* cassiterite (SnO2), nitrogen atom occupying an oxygen lattice site complexed with an antimony atom occupying a tin lattice site (N_O–Sb_Sn), charge +1, spin 1/2, about Cs symmetry, nucleus: Sn with 5 O at 2.04 to 2.13 Å and 1 N at 2.14 Å, 2.14 Å from the atom with the most spin: PBEsol on HSE06 geometries (remark: the isotropic part lacks core polarization) a_iso(¹¹⁹Sn) 310 MHz, A_dip(¹¹⁹Sn) (A∥ = A_iso + 2A_dip) 7.60 MHz